First-principles data

* Fe5Ni3 in P4/mmm, (101) surface: r²SCAN E$_{surf}$ 2.49 J m-2
* Cu3In3O8 in C2/m, (40-1) surface: r²SCAN E$_{surf}$ 1.01 J m-2
* MoCoB in No. 62, (112) slab, no spin: r²SCAN E$_{surf}$ 3.31 J m-2
* VPd3 in Pm-3m, (100) surface: r²SCAN E$_{surf}$ 1.81 J m-2